We ran r2SCAN+rVV10 on Cr_1 on Pt(100) and found that its nearest Pt neighbor distance at the minimum-energy binding site is 2.51 Å, its adatom z coordinate at its ground-state site, with the clean surface's topmost atom at z = 0 is 1.59 Å, its QTAIM (Bader) charge at the minimum-energy site is 0.99 e and its magnitude of the adatom's Hirshfeld magnetic moment (spin only) at the lowest-energy site is 3.54 Bohr magnetons.